Computed values

When Fe2IrPt6 (Fmmm, orthorhombic) is calculated with r2SCAN + spin-orbit coupling, the orbital moments (spins along c, Fe) is 0.066 μB and the orbital moments (spins along b, Fe) is 0.088 μB.
When La4AuGeO (Cmcm, orthorhombic) is calculated with r²SCAN, the field gradient Vzz (Au) is 36.5 ×10²¹ V/m², the field gradient's asymmetry (Au) is 0.01, the quadrupole coupling size (Au) is 482 MHz and the highest NQR line (Au) is 241 MHz.
We ran r²SCAN on FeRh2Ir8 (C2/m, monoclinic) and found that its field gradient Vzz (Fe) is 0.18 ×10²¹ V/m² and its field gradient's asymmetry (Fe) is 0.34.
When the 197Au nuclear gamma resonance (NGR) spectrum of Ca3AuIn2 (P4/mmm, tetragonal) is calculated with r²SCAN, the quadrupole splitting (Au) is -0.30 mm/s, the field gradient Vzz (Au) is -2.81 ×10²¹ V/m² and the field gradient's asymmetry (Au) is 0.00.
When Te on Bi's site in BiScTe3 (R3m) is calculated with HSE06, the transition level above valence band (+1/0) is 0.36 eV, the transition level below conduction band (+1/0) is 0.92 eV, the transition level above valence band (0/-1) is 0.50 eV, the transition level below conduction band (0/-1) is 0.79 eV, the transition level above valence band (-1/-3) is 0.55 eV and the transition level below conduction band (-1/-3) is 0.74 eV.
We ran r²SCAN on Rb4CmF10 (P-1, triclinic) and found that its net spin moment (with spin-orbit coupling) is 3.83 μB per formula unit.
When Rb3Pa2PuTe6 (C2/m, monoclinic) is calculated with r2SCAN+rVV10, the mean Bader basin volume (Rb) is 29.7 Å³, the mean Bader basin volume (Pa) is 24.8 Å³, the mean Bader basin volume (Pu) is 24.7 Å³ and the mean Bader basin volume (Te) is 49.3 Å³.
We ran r2SCAN + spin-orbit coupling on V4CrAl (C2/m, monoclinic) and found that its magnetic anisotropy constant is 0.15 MJ/m³ and its magnetic anisotropy energy is 0.016 meV per magnetic atom.